Calculated properties

formula & space group & case & theory & remark & result \\
\hline
Zr$_2$SrBaO$_6$ & Fm$\bar{3}$m & - & DFT-LDA & doubtful & reciprocal of the direction-averaged inverse hole effective mass 1.198 mₑ \\
ZnGaAlO$_4$ & R3m & - & GGA-PBE & doubtful & reciprocal of the direction-averaged inverse hole effective mass 1.201 mₑ \\
wurtzite AlN & P6$_3$mc & - & DFT-LDA & - & reciprocal of the direction-averaged inverse hole effective mass 0.703 mₑ \\
CaPbO$_2$ & P$\bar{6}$m2 & - & GGA-PBEsol & - & reciprocal of the direction-averaged inverse hole effective mass 0.719 mₑ; shear modulus (VRH average) 34.35 GPa; E$_{VRH}$ 92.65 GPa; second-order elastic constant C$_{11}$ 136.6 GPa; second-order elastic constant C$_{12}$ 91.79 GPa \\
GaSc$_2$Y$_2$N$_5$ & R3m & - & GGA-PBE & - & reciprocal of the direction-averaged inverse hole effective mass 0.595 mₑ \\
ZrSi$_3$C$_4$ & P3m1 & - & r²SCAN & - & reciprocal of the direction-averaged inverse hole effective mass 0.464 mₑ \\
orthorhombic Ba$_2$SiO$_4$ & Pnma & under 3 GPa pressure & r²SCAN+D3(BJ) & doubtful & reciprocal of the direction-averaged inverse hole effective mass 2.686 mₑ \\
CdMgSSe & R3m & [11$\bar{2}$0] axis strained uniaxially by +2.25% & GGA-PBEsol & - & reciprocal of the direction-averaged inverse hole effective mass 0.387 mₑ; E(ε) − E(0) 1.721 meV atom⁻¹; longitudinal stress in uniaxial tension (+) or compression (−) 1.007 GPa \\
AlGa$_2$N$_3$ & P$\bar{3}$m1 & under 8 GPa pressure & WC & doubtful & reciprocal of the direction-averaged inverse hole effective mass 0.742 mₑ \\
GeZrO$_4$ & P2$_1$/m & [010] axis strained uniaxially by -2% & GGA-PBE & - & reciprocal of the direction-averaged inverse hole effective mass 2.335 mₑ; E(ε) − E(0) 2.696 meV atom⁻¹; longitudinal stress in uniaxial tension (+) or compression (−) -3.382 GPa \\
Al$_2$GaN$_3$ & P3m1 & (10$\bar{1}$0)-plane biaxial strain: +0.75% & PBE+D3(BJ) & doubtful & reciprocal of the direction-averaged inverse hole effective mass 0.566 mₑ \\
SnGeSe$_2$ & Pmc2$_1$ & +1% (001) biaxial strain, out-of-plane dimension fixed & rev-vdW-DF2 & - & reciprocal of the direction-averaged inverse hole effective mass 0.398 mₑ; E(ε) − E(0) 1.230 meV atom⁻¹; average in-plane stress (σ$_{xx}$ + σ$_{yy}$)/2 (tensile > 0) 0.829 GPa \\